Simulation summary

When monoclinic Rb8GaNbO8 in C2/m, No. 12 is calculated with DFT-PBE, the average Rb-site bond length (4 nearest neighbors) is 2.841 Å.